DFT results

When La3Pd2NiSn3 (space group P-62m) is calculated with SevenNet-0 (machine-learned potential) (remark: without LO-TO splitting), the top optical phonon is 166 cm-1.